Computed values

crystal & symmetry & case & functional & result \\
\hline
SrAl2O4 & P21 & at 600 K & DFT-r2SCAN & κ_ph ∥ a 1.9 W/m-K; κ_L,b 1.7 W/m-K; phonon thermal conductivity parallel to c 2.0 W/m-K \\
SrNi2O4 & P21/m & - & r2SCAN+U & formation energy -1.63 eV atom⁻¹ \\